B2GP-PLYP-D3(BJ)//ωB97X-D3(BJ) run on gaseous RhCp(C2H4), name: (cyclopentadienyl)(ethylene)rhodium finished: relative electronic energy of the triplet (singlet = 0) = 0.55 eV
PBE0-D3(BJ)//ωB97X-D3(BJ) run on gaseous Ta(NtBu)(NMe2), name: (tert-butylimido)(dimethylamido)tantalum finished: relative electronic energy of the triplet (singlet = 0) = 0.37 eV
PBE0-D3(BJ)//ωB97X-D3(BJ) run on gaseous RuHF3, name: trifluorohydridoruthenium (remark: a ground state's spin is unsure) finished: relative electronic energy of the triplet (singlet = 0) = -0.02 eV